## HfZrTi2O8 (space group Pmm2), neutral O interstitial, 48-atom cell, from the pure elements
DFT (r2SCAN) results
remark: doubtful: the cells may differ in a second way, such as a distortion that only some of them made, so their differences needn't come from the stated change
E_form: 0.6 eV

## GeBi4Te7 (space group P-3m1), neutral Ge-on-Bi antisite (site 2 of 2), 36-atom cell, from the pure elements
rVV10 results
remark: doubtful: it includes the strain energy of another functional's geometry
E_form: 0.6 eV